{"compound": "HfO2", "system": "primary knock-on oxygen atom, m-phase baddeleyite, axes a < b < c, monoclinic angle 99°, bound to 3 Hf, 192-atom cell, 0 K, struck atom sent about 3° off [-100], 59° away from pointing at a bonded neighbour, with an impact parameter of 1.0 Å relative to the Hf atom 3.4 Å in front", "method": "r2SCAN molecular dynamics", "maximum kinetic energy of any atom other than the PKA at a recoil energy of 11.9 eV [eV]": 2.3, "maximum kinetic energy of any atom other than the PKA at a recoil energy of 14.3 eV [eV]": 2.8, "maximum kinetic energy of any atom other than the PKA at a recoil energy of 17.2 eV [eV]": 3.2, "maximum kinetic energy of any atom other than the PKA at a recoil energy of 20.6 eV [eV]": 3.6, "maximum kinetic energy of any atom other than the PKA at a recoil energy of 24.8 eV [eV]": 4.1, "maximum kinetic energy of any atom other than the PKA at a recoil energy of 29.7 eV [eV]": 3.9}
{"compound": "WSe2", "system": "recoiling Se atom, 2H polytype, bonded to 3 W, 150-atom cell at 0 K, at r2SCAN+rVV10's lattice, kicked about 3° off the line of one of its bonds, towards that neighbour, 3° from pointing at a bonded neighbour, 46° from the c axis, on a line that passes 0.1 Å from the W atom 2.5 Å ahead", "method": "r2SCAN molecular dynamics", "maximum kinetic energy of any atom other than the PKA at a recoil energy of 6.91 eV [eV]": 3.5, "maximum kinetic energy of any atom other than the PKA at a recoil energy of 11.9 eV [eV]": 6.7, "maximum kinetic energy of any atom other than the PKA at a recoil energy of 17.2 eV [eV]": 10.2, "maximum kinetic energy of any atom other than the PKA at a recoil energy of 20.6 eV [eV]": 12.6, "maximum kinetic energy of any atom other than the PKA at a recoil energy of 24.8 eV [eV]": 15.5, "maximum kinetic energy of any atom other than the PKA at a recoil energy of 29.7 eV [eV]": 19.0}
{"compound": "BN", "space_group": "F-43m", "system": "primary knock-on boron atom, primary knock-on atom with 4 bonds to N, directed along [-1 0.15 0.55], 46° from head-on with a bonded neighbor, aimed 0.7 Å wide of the N atom 2.9 Å ahead, 184-atom system at 0 K", "method": "r2SCAN molecular dynamics", "maximum kinetic energy of any atom other than the PKA at a recoil energy of 97.2 eV [eV]": 48.2, "maximum kinetic energy of any atom other than the PKA at a recoil energy of 106 eV [eV]": 51.2}
{"compound": "AlF3", "system": "primary knock-on aluminum atom, α-AlF3 (176 atoms, 0 K), recoil from a site with 6 F neighbours, about 3° from [10-10], 40° from the closest bond, line passing 1.1 Å from the F atom 1.4 Å along the path", "method": "r2SCAN molecular dynamics", "maximum kinetic energy of any atom other than the PKA at a recoil energy of 35.7 eV [eV]": 5.3, "maximum kinetic energy of any atom other than the PKA at a recoil energy of 42.8 eV [eV]": 6.1, "maximum kinetic energy of any atom other than the PKA at a recoil energy of 51.4 eV [eV]": 9.3, "maximum kinetic energy of any atom other than the PKA at a recoil energy of 61.6 eV [eV]": 12.6, "maximum kinetic energy of any atom other than the PKA at a recoil energy of 74 eV [eV]": 15.6, "maximum kinetic energy of any atom other than the PKA at a recoil energy of 81 eV [eV]": 16.8}
{"compound": "SiC", "space_group": "F-43m", "system": "primary knock-on carbon atom, primary knock-on atom with 4 bonds to Si, directed along [-0.2 -1 -0.57], 29° from head-on with a bonded neighbor, aimed 0.9 Å wide of the Si atom 1.6 Å ahead, 184-atom system at 0 K", "method": "r2SCAN molecular dynamics", "maximum kinetic energy of any atom other than the PKA at a recoil energy of 88.7 eV [eV]": 37.6}
{"compound": "ordered In0.5Ga0.5As", "system": "primary knock-on indium atom, CuAu-type ordered zincblende, As_4 first-neighbour shell, 144 atoms, T = 0 K, direction about 3° from [001] and 50° to the closest bond, passing 2.0 Å from the As atom 1.7 Å ahead", "method": "r2SCAN molecular dynamics", "maximum kinetic energy of any atom other than the PKA at a recoil energy of 6.91 eV [eV]": 0.9, "maximum kinetic energy of any atom other than the PKA at a recoil energy of 8.29 eV [eV]": 1.1, "maximum kinetic energy of any atom other than the PKA at a recoil energy of 9.95 eV [eV]": 1.2, "maximum kinetic energy of any atom other than the PKA at a recoil energy of 11.9 eV [eV]": 1.3, "maximum kinetic energy of any atom other than the PKA at a recoil energy of 14.3 eV [eV]": 1.3, "maximum kinetic energy of any atom other than the PKA at a recoil energy of 17.2 eV [eV]": 2.2}
{"compound": "SiO2", "system": "recoiling Si atom, α-quartz structure, bonded to 4 O, 180-atom cell at 0 K, kicked about 3° off [10-10], 50° from pointing at a bonded neighbour, on a line that passes 1.0 Å from the O atom 4.0 Å ahead", "method": "r2SCAN molecular dynamics", "maximum kinetic energy of any atom other than the PKA at a recoil energy of 32.6 eV [eV]": 2.3, "maximum kinetic energy of any atom other than the PKA at a recoil energy of 35.7 eV [eV]": 2.5, "maximum kinetic energy of any atom other than the PKA at a recoil energy of 42.8 eV [eV]": 4.9, "maximum kinetic energy of any atom other than the PKA at a recoil energy of 51.4 eV [eV]": 7.9, "maximum kinetic energy of any atom other than the PKA at a recoil energy of 56.3 eV [eV]": 9.4, "maximum kinetic energy of any atom other than the PKA at a recoil energy of 61.6 eV [eV]": 10.8}